Simulation summary

At the DFT (PBEsol) level, cubic NbO (Pm-3m) (remark: without LO-TO splitting) shows a highest phonon wavenumber at q = 0 (without LO–TO splitting) of 508 cm^-1.